{"formula": "hydroxylated α-cristobalite SiO2(101) (single silanols, 4.9 OH/nm²)", "case": "C atom (in C8H12Ir; bonded to 2 H and 2 C; one of 4 alike) of the adsorbed product of the step O-H* + Ir(EtCp)(cod) → O-Ir(cod)* + EtCpH (cod = 1,5-cyclooctadiene), coverage 0.61 per nm²", "xc": "PBEsol ΔSCF on r²SCAN+rVV10 geometries", "remark": "its lab check passed, but had no case like this; the product may have lower forms", "C 1s XPS binding energy referred to the vacuum level of the surface before adsorption and calibrated to a single measured peak [eV]": 290.21}
{"formula": "the gas-phase dissociative electron attachment e⁻ + RhOCl2 → RhCl2 + O⁻", "xc": "PBE0-D3(BJ)//ωB97X-D3(BJ)", "remark": "not checked against measurements", "thermochemical threshold at 0 K [eV]": 2.00}
{"formula": "W–Pt pair (neutral atoms, isolated)", "case": "lowest electronic state found, spin-unrestricted", "xc": "scalar-relativistic r²SCAN", "difference between the numbers of majority- and minority-spin electrons at 1 Å": 4, "difference between the numbers of majority- and minority-spin electrons at 1.1 Å": 4, "difference between the numbers of majority- and minority-spin electrons at 1.2 Å": 4, "difference between the numbers of majority- and minority-spin electrons at 1.3 Å": 4, "difference between the numbers of majority- and minority-spin electrons at 1.4 Å": 4, "difference between the numbers of majority- and minority-spin electrons at 1.5 Å": 2}
{"formula": "surface step Ir(CH2CHCH2)* + H* → Ir* + CH3CHCH2* on the Ir(111) surface", "xc": "harmonic transition-state theory on RPBE//rev-vdW-DF2", "remark": "the saddle is only one stage's, and another may be higher; DFT didn't follow the whole path", "log10 k_fwd (s⁻¹ per site, unit coverages) at 200 °C": -10.0, "log10 k_fwd (s⁻¹ per site, unit coverages) at 300 °C": -6.2, "log10 k_fwd (s⁻¹ per site, unit coverages) at 400 °C": -3.6, "common logarithm of the rate constant of the back reaction in s⁻¹ per site, at 300 °C and unit coverages": 6.1}
{"formula": "bare W(110)", "case": "Mo(CO)6 adsorbed on a full inhibitor layer of 1,2,4-triazole (bound by triazole → C2H3N3*; 2.7 per nm²), 1.48 nm² cell", "xc": "rev-vdW-DF2//r²SCAN+rVV10", "remark": "not checked against measurements", "molecular E_ads, negative for exothermic adsorption [eV]": -0.66}
{"formula": "Al(C2H5)3 adsorbed on Al-terminated θ-CuAl2(001) precovered with 2.2 dmap per nm²", "case": "1.83 nm² cell, dmap: 1-dimethylamino-2-propoxide", "xc": "rev-vdW-DF2", "remark": "this method missed its lab check on clean surfaces; the surface itself rearranges; it may split as it lands; the clean surface's cell may differ in width; it binds differently on the clean surface", "ΔΔE_ads vs. clean surface (positive = weaker binding) [eV]": 0.17}
{"formula": "uncovered (0001) face of ruthenium", "case": "O atom (in C9H10O3Ru; bonded to C and Ru) of reacted tricarbonyl(2,3-dimethylbutadiene)ruthenium (split into C8H10O2Ru (on Ru) and CO (on Ru)), coverage 0.99 per nm²", "xc": "r²SCAN ΔSCF on r²SCAN+rVV10 geometries", "remark": "not checked against measurements; other products may be lower", "shift in oxygen 1s binding energy, after addition of the substrate's work function before adsorption, from that of oxygen bonded to carbon in Ru(dmbd)(CO)3 vapour [eV]": -3.56, "initial-state part of the O 1s shift (relative to O bonded to C in gaseous Ru(dmbd)(CO)3, after adding the adsorbate-free surface's work function) [eV]": -0.38, "final-state (screening) part of the O 1s shift (relative to O bonded to C in gaseous Ru(dmbd)(CO)3, after adding the adsorbate-free surface's work function) [eV]": -3.18}
{"formula": "As dangling bond (backed by one As, one Ga and one In) with added F near the interface of Al2O3 on As-terminated In0.5Ga0.5As(001)", "case": "1.3 Å into the In0.5Ga0.5As from interface 2, the lower As-terminated (001) face of In0.5Ga0.5As against Al2O3", "xc": "HISS", "remark": "one site in one model; the site was built around H, so may be tight; a lower structure may be missing; the passivant doesn't stay bonded at the defect; the defect moves or rebonds away from this site; not checked against measurements", "E_pass (vs. F2 molecules, E_F at In0.5Ga0.5As midgap, exothermic if negative) [eV]": -3.45, "passivation reaction energy (negative if exothermic) from HF, releasing 1/2 H2 (Fermi level at mid-gap of In0.5Ga0.5As) [eV]": -0.40}
{"formula": "hydroxylated monoclinic HfO2(-111) with 2.3 terminal and 2.3 bridging OH/nm²", "case": "reaction O-Hf(C5H5)(NMe2)2* + OH → O-Hf(C5H5)(NMe2)(OH)* + NMe2 (ligand's substitution by a radical; following O-H* + HfCp(NMe2)3 → O-Hf(C5H5)(NMe2)2* + HNMe2; the grafted Hf is bonded to two O of the surface), 1.31 nm² cell", "xc": "r²SCAN+rVV10", "Hf-O bond length of the newly formed bond in the product [Å]": 2.10}
{"formula": "In-Ga-Zn oxide (amorphous, 2:1:1 metal atomic ratio)", "case": "O atom (bonded to 3 In and 1 Zn; 3.47 Å from the defect) at interstitial H (charge +1; as a hydroxyl; nearest metals In at 2.6 Å, In at 2.8 Å, Ga at 2.8 Å, In at 2.9 Å and Ga at 3.1 Å)", "xc": "HSE06 on r²SCAN geometries", "remark": "such values missed their lab check; a learned potential made the glass", "oxygen-17 quadrupolar coupling C_Q [MHz]": 3.55}
{"formula": "gas-phase ion-pair formation e⁻ + GaH2(OEt) → GaH(OEt)⁺ + H⁻ + e⁻", "xc": "CCSD(T)//ωB97X-D3(BJ)", "remark": "not checked against measurements", "thermochemical threshold at 0 K [eV]": 9.59}
{"formula": "gaseous [GaCl2Br]2", "xc": "PBE0-D3(BJ)", "minimum Ga-Cl distance from the central atom to a ligand [Å]": 2.112, "longest Ga-Cl bond length, centre to ligand [Å]": 2.320, "central-atom-to-ligand Ga-Br distance [Å]": 2.249, "IAO charge on the central Ga [e]": 0.68, "q_Bader(Ga), central atom [e]": 1.58, "spacing between the two central atoms [Å]": 3.260}
{"formula": "Ca/Zr co-substituted wurtzite AlN with cation-site fractions of 16.7% Ca and 16.7% Zr", "case": "(0001) film at -3% biaxial strain, one quasi-random Al32Ca8Zr8N48 cell", "xc": "r²SCAN+rVV10", "remark": "not checked against measurements", "static relative permittivity ε_r normal to c at constant strain": 10.26, "static dielectric constant parallel to c at constant strain, ε_∥^S": 11.97}
{"formula": "PHF⁻ formation by gas-phase elimination of atomic H from PH2F⁻", "xc": "ωB97M-V//ωB97X-D3(BJ)", "remark": "not checked against measurements; the ion is at best metastable", "D(0 K) [eV]": 1.81}
{"formula": "β-Si3N4", "case": "hydrogen in an interstitial position complexed with oxygen in an interstitial position, net spin 1 μB at charge 0 and 0 μB at charge -1, in a metastable form at charge -1", "xc": "DFT-r2SCAN", "remark": "one charge is never the lowest (negative U); from an extrapolated curve; such barriers missed their lab check, and real ones can be far lower", "E_b (Marcus), electron capture, q = 0 [eV]": 1.87, "height of the crossing point above the initial-state minimum in the configuration coordinate diagram, hole capture at q = -1 [eV]": 0.02, "Marcus barrier for hole capture in charge state -1 [eV]": 0.03}
{"formula": "amorphous InGaZnO4", "case": "O atom (bonded to 1 In and 2 Zn; 3.60 Å from the defect) at interstitial H (charge +1; as a hydroxyl; nearest metals Zn at 2.4 Å, In at 2.7 Å, In at 2.9 Å, Zn at 2.9 Å and In at 2.9 Å)", "xc": "LAK on r²SCAN geometries", "remark": "such values missed their lab check; a learned potential made the glass; includes a lasting rearrangement of the glass", "oxygen-17 quadrupolar coupling C_Q [MHz]": 4.84}
{"formula": "amorphous In-Ga-Zn oxide (In:Ga:Zn = 1:4:1)", "case": "O atom (bonded to 2 Ga and 1 Zn at 1.83 to 2.07 Å), defect-free, quenched sample 1", "xc": "HSE06 on r²SCAN geometries", "remark": "such values missed their lab check; a learned potential made the glass", "oxygen-17 quadrupolar coupling C_Q [MHz]": 4.91}
{"formula": "the aqueous cleavage of the B-N bond of B(OH)2-NHB(NH2)2 (a cluster model of boron nitride) by OH⁻", "case": "3 further explicit waters, etchant at 1 mol/L, associative path", "xc": "DLPNO-CCSD(T)/CBS//B3LYP-D4 plus ωB97M-V/SMD solvation", "remark": "this method missed its lab check", "free energy of the pre-reaction complex with respect to the isolated reactants at 25 °C [kJ/mol]": 1.0, "G(TS1) − G(separated reactants) for B–O bond formation with H transfer at 25 °C [kJ/mol]": 68.4, "relative Gibbs energy of intermediate 1 (adduct, 25 °C, separated reactants = 0) [kJ/mol]": 24.1, "G(TS2) − G(separated reactants) for H transfer at 25 °C [kJ/mol]": 43.2, "ΔG of the second intermediate vs. separated reactants (adduct, 25 °C) [kJ/mol]": 29.9, "Gibbs free energy of TS3 (B-N bond cleavage) relative to the separated reactants at 25 °C [kJ/mol]": 42.5}
{"formula": "clean Si(001)-2×1", "case": "reaction Si2H6(g) → Si2H5* + H* (dissociative adsorption; Si2H5 goes to the Ge atom and H to the Si atom) at the two atoms of one dimer (bare Si and bare Ge), 2.36 nm² cell", "xc": "rev-vdW-DF2//r²SCAN+rVV10", "remark": "not checked against measurements", "adsorption energy before reaction (negative if bound) [eV]": -0.65, "energy of reaction, from isolated reactants to product [eV]": -1.93}
{"formula": "breakup of the free negative ion Rh(CO)⁻ into CO and a singly charged rhodium anion", "xc": "ωB97M-V//ωB97X-D3(BJ)", "remark": "not checked against measurements; unsure, as CCSD(T) disagrees; an atom's spin-orbit lowering may be too small", "D(0 K) [eV]": 2.00}
{"formula": "Si2Cl6 adsorbed on Si-terminated TaSi2(10-12)", "xc": "RPBE//rev-vdW-DF2", "remark": "the same calculation in rev-vdW-DF2 missed its lab check", "chemisorption or physisorption energy (negative if bound) [eV]": 0.42, "formation energy referenced to gas-phase HCl, SiH4 and H2 [eV]": -3.60}
{"formula": "amorphous Ta2O5 with 4.7 OH per nm²", "case": "bis(ethylcyclopentadienyl)ruthenium adsorbed on a full inhibitor layer of aniline (bound by aniline + OH* → C6H6N* + H2O; 3.9 per nm²), less one molecule per cell,, 1.27 nm² cell, gas at 10 Pa", "xc": "transition-state theory on optB88-vdW//r²SCAN+rVV10", "remark": "not checked against measurements; crowded by its periodic images; one patch of a glass that a learned potential made; the slab has a lower form; with estimated vibrations", "log10 of the equilibrium site occupancy (fraction of sites) by the intact molecule at 250 °C, neglecting reactions": -6.1}
{"formula": "AlCl3(ads) on the clean (001) surface of tetragonal W2N isotypic with β-Mo2N", "case": "coverage 0.68 per nm², intact", "xc": "r²SCAN+rVV10", "remark": "the surface is metastable, as it has a lower form; at best metastable, as a reacted form is lower in r2SCAN+rVV10", "slab deformation energy [eV]": 0.37, "adsorbate deformation energy [eV]": 3.37, "adsorbate-surface interaction energy relative to the deformed fragments [eV]": -7.51, "adsorption energy contribution from nonlocal vdW correlation [eV]": -0.60, "change in vibrational zero-point energy (ZPE) due to adsorption [eV]": 0.01, "highest normal-mode wavenumber of the adsorbate in the harmonic approximation [cm^-1]": 345}
{"formula": "the aqueous equilibrium [CrO2(O2)(OH)]⁻ ⇌ [CrO3(O2)]²⁻ + H⁺", "case": "ligand, in any protonation state: peroxide", "xc": "ωB97M-V/SMD//B3LYP-D4 with 12 explicit outer waters", "remark": "this method missed its lab check; the method's mean absolute error on like measurements is 1.6 log units", "pK_a at 25 °C": 11.3, "Δ_rG° at 25 °C [kJ/mol]": 64.8}
{"formula": "Rh", "sg": "Fm-3m", "case": "freestanding 1.1-nm-thick (111)-oriented thin film, 5 atomic layers, with 8 N atoms/nm² adsorbed in an ordered layer on the top face, 300 K, current along [1-21]", "xc": "DFT-r2SCAN", "remark": "not checked against measurements; magnetic here, unlike the bulk, perhaps spuriously; functionals differ widely on its moments; the adsorbed layer is unstable against desorbing as molecules", "G_ball/W (ΔE_F = -0.2 eV) [G₀/nm]": 22.2, "G_ball/W (ΔE_F = -0.1 eV) [G₀/nm]": 22.2, "G_ball/W (ΔE_F = +0.1 eV) [G₀/nm]": 20.8, "G_ball/W (ΔE_F = +0.2 eV) [G₀/nm]": 20.3}
{"formula": "a-GaZnO (Ga:Zn = 1:2)", "case": "Zn atom (neighbours O at 1.94, 1.99, 2.02 and 2.07 Å; nearest metal Ga at 3.00 Å; 3.81 Å from the defect) at interstitial H (charge 0; as H on metal; nearest metals Zn at 1.7 Å, Zn at 1.9 Å, Ga at 2.9 Å, Zn at 3.6 Å and Ga at 3.7 Å)", "xc": "LAK on r²SCAN geometries", "remark": "a learned potential made the glass; the structure isn't a minimum in HSE06; this form is never the stable one in HSE06", "N_s↑ − N_s↓ in the atom's PAW sphere [electrons]": -0.002, "atomic p spin population (PAW sphere) [electrons]": 0.000, "d-projected spin population within the atomic PAW sphere [electrons]": 0.004}
{"formula": "reaction CoCp(CO)2* → Co(cyclo[CCHCHCHCH])(CO)2* + H* on Si-terminated CoSi2(111) precovered with 1.3 Co(Cp) per nm²", "case": "1.49 nm² cell", "xc": "rev-vdW-DF2", "remark": "this method missed its lab check on clean surfaces' barriers", "E_TS − E(separately adsorbed products) [eV]": 0.83, "transition-state energy relative to the gas-phase reactant [eV]": -0.47}
{"formula": "H3PO4-induced Si–O scission of Si(NH2)3-OSiH3 (SiON cluster model) in water", "case": "3 further explicit waters, etchant at 1 mol/L, associative path", "xc": "LC-ωPBE-D3(BJ)/SMD//B3LYP-D4", "remark": "this method missed its lab check; the change with temperature is unreliable; probably overstates the barrier, as another protonated group would leave first", "log10 of the per-bond transition state theory rate in s⁻¹ at 80 °C in 1 M etchant": -5.6, "log10 of the per-bond transition state theory rate in s⁻¹ at 160 °C in 1 M etchant": -2.2}
{"formula": "H–Si(100)(2×1) with one Si–H bond per dimer atom", "case": "surface Si atom (bonded to 3 Si, and to O of the adsorbate; level with the adsorbate-free surface's top heavy atom) beside reacted hexafluoroacetylacetone (enol) (turned into C5H3F6O2 (with H from the slab, on Si)), coverage 0.85 per nm²", "xc": "r²SCAN ΔSCF on r²SCAN+rVV10 geometries", "remark": "its lab check passed, but had no case like this; other products may be lower", "Si 2p3/2 XPS binding energy referred to the vacuum level of the surface before adsorption and calibrated to a single measured peak [eV]": 104.90, "Si 2p3/2 CLS relative to the substrate component [eV]": 1.05, "initial-state part of BE(Si 2p3/2) − BE(substrate Si 2p3/2) [eV]": 0.72, "ΔBE_final(Si 2p3/2) vs. substrate peak [eV]": 0.33}
{"formula": "GaCl3 adsorbed on the bare (111) facet of Cu", "case": "coverage 1.14 per nm², reacted: split into GaCl (on Cu) and 2 × Cl (on Cu), 2 Ga-Cl bonds opened", "xc": "r²SCAN+rVV10", "adsorption energy contribution from nonlocal vdW correlation [eV]": -0.53}
{"formula": "Nb2CAs MAX phase", "sg": "P63/mmc", "case": "r2SCAN structure", "xc": "LAK + Boltzmann transport with a constant mean free path", "remark": "the same calculation in r2SCAN missed its lab check", "normal Hall coefficient at 295 K (low field along a, negative for n-type conduction) [×10⁻¹⁰ m³/C]": -0.339, "ordinary weak-field Hall coefficient at 295 K with the field along the c axis (negative for electron-like carriers) [×10⁻¹⁰ m³/C]": -1.94, "ordinary R_H at 295 K (low-field limit, directional average, negative if electron-like) [×10⁻¹⁰ m³/C]": -0.874}
{"formula": "a-InZnO (In:Zn = 5:1)", "case": "In atom (neighbours O at 2.08, 2.11, 2.12, 2.22 and 2.24 Å; nearest metal In at 3.27 Å; 4.89 Å from the defect) at an O vacancy (charge +1; the missing O was bonded to 3 In and 1 Zn; nearest metals In at 1.7 Å, Zn at 2.4 Å, In at 2.7 Å, In at 2.9 Å and In at 2.9 Å)", "xc": "LAK on r²SCAN geometries", "remark": "a learned potential made the glass; it may ionize in a larger cell; this form is never the stable one in HSE06", "N_s↑ − N_s↓ in the atom's PAW sphere [electrons]": 0.007, "atomic p spin population (PAW sphere) [electrons]": 0.003, "d-projected spin population within the atomic PAW sphere [electrons]": 0.000}